Formula & System & Theory & Remark & Activation barrier (from the adsorbed state) [eV] & Transition-state energy (relative to the separated reactants) [eV] \\
\hline
α-cristobalite SiO2(101) with 4.9 OCH3 per nm² & reaction OMe* + MoCl5 → Cl* + MoCl4(OMe), 1.63 nm² cell & r²SCAN+rVV10 & this method missed its lab check on barriers; an approximate top, which may be no true saddle & 1.23 & 0.41 \\